First-principles data

Mn3Al2Sn in No. 164; LDA; N(E) within ~0.2 eV of E_F: 1.093 states/eV per atom; spin polarization P close to the Fermi level: -78.80 %; largest local magnetic moment (spin contribution): 1.406 μB
CaMgS2 in No. 63; PET-OMAD-S+D3(BJ) (machine-learned potential); formation energy per atom: -1.9 eV per atom
Ti3Ir2Si3 in No. 189; GGA-PBEsol; formation energy per atom: -0.8 eV per atom
PdRuF6 in No. 148; GGA-PBEsol; atomic volume: 13 Å^3/atom
Ga6PAs4Sb in No. 156; r²SCAN; formation energy per atom: -0.4 eV per atom
Zn2Sn2AsBiSb2 in No. 5; r²SCAN+D3(BJ)+SOC; formation energy per atom: -0.1 eV per atom
TiZrGe in No. 129; WC; N(E) within ~0.4 eV of E_F: 0.832 states/eV per atom
Pb3GeS3Se in No. 47, lattice parameters set to SnPb3S3Se values; r²SCAN (remark: without LO-TO splitting); ω_max(Γ): 193 1/cm
InGa2PAs2 in No. 119; HSE06; formation energy per atom: -0.4 eV per atom
PtTeO4 in No. 82; SCAN (remark: doubtful); directionally averaged hole effective mass (harmonic mean): 2.495 m_e
SrInGe in C2/m; r²SCAN; λ_e-ph: 0.308; 300 K electron mean free path: 11.10 nm
Pb2Sb2O4IBr in Pm; GGA-PBEsol; directionally averaged hole effective mass (harmonic mean): 1.154 m_e; highest Γ-point phonon frequency of the simulation cell: 547.9 1/cm; alloy formation enthalpy from the P21/m parent compounds PbSbO2I and PbSbO2Br: 3.520 meV atom⁻¹